At the GLLB-SC level, Hf1 O8 Ti1 Zr2 (space group I4̄) (remark: doubtful) shows a hole mass (harmonic mean over directions) of 2.166 m_e.
According to rev-vdW-DF2, a 2D sheet of alpha-tin selenide (space group Pnma) (3 layers) has a hole mass (harmonic mean over directions) of 0.220 m_e.
According to PBE+D3(BJ), a 2D sheet of 1T-tin diselenide (space group P3̄m1) (3 layers) has a hole mass (harmonic mean over directions) of 1.193 m_e.
According to PBEsol, Mo1 O9 W2 (space group P3̄m1) (remark: doubtful) has a hole mass (harmonic mean over directions) of 1.692 m_e.
At the PBE level, Cd1 Mg3 Te6 Zn2 (space group P31m) shows a hole mass (harmonic mean over directions) of 0.281 m_e.
At the PBEsol level, Ge2 La1 O8 Ta1 (space group I4̄m2) (remark: doubtful) shows a hole mass (harmonic mean over directions) of 0.843 m_e.
At the rSCAN level, a 2D sheet of 3R-molybdenum disulfide (space group R3m) (1 layer) shows a hole mass (harmonic mean over directions) of 0.558 m_e.
At the PBE level, Sc2GaAlN4 (space group P4/mmm) shows a hole mass (harmonic mean over directions) of 0.264 m_e.
At the LDA level, Cd1 Mg1 Se6 Zn4 (space group P3m1) shows a hole mass (harmonic mean over directions) of 0.334 m_e, a shear modulus (Hill average) of 22.73 GPa, a Young's modulus (Hill average) of 60.97 GPa, an elastic constant C11 of 95.83 GPa, an elastic constant C12 of 49.29 GPa and an elastic constant C13 of 41.48 GPa.
According to PBEsol+D3(BJ), a sheet of Cd2ZnCl6 (space group C2/m) (1 layer) (remark: doubtful) has a hole mass (harmonic mean over directions) of 1.137 m_e.
According to PBE, Hf1 O10 Sn1 W2 (space group Cm) has a hole mass (harmonic mean over directions) of 2.393 m_e.
At the r²SCAN level, Lu1 O3 Y1 (space group R3c) (remark: doubtful) shows a hole mass (harmonic mean over directions) of 2.333 m_e.
According to PBEsol, CsKF2 (space group P4/mmm) (remark: doubtful) has a hole mass (harmonic mean over directions) of 1.506 m_e.
According to PBE, Cd2 Cs2 Se5 Te1 Y2 (space group Amm2) has a hole mass (harmonic mean over directions) of 0.453 m_e and an energy of mixing from CsYCdSe3 and CsYCdTe3 in the Cmcm structure of 9.168 meV/atom.
According to PBEsol, Al1 Ga1 Li2 O4 (space group C222₁) has a hole mass (harmonic mean over directions) of 2.671 m_e and an energy of mixing from LiAlO2 and LiGaO2 in the P41212 structure of 4.181 meV/atom.
According to PBEsol+D3(BJ), InGa3P3As (space group P1) has a hole mass (harmonic mean over directions) of 0.155 m_e.